MgSnI4 (P-3m1, trigonal) by the Wannier-Mott model (on r2SCAN's masses and permittivity) (remark: by the Wannier-Mott model) => theoretical binding energy of the exciton that the optical gap counts 0.19 eV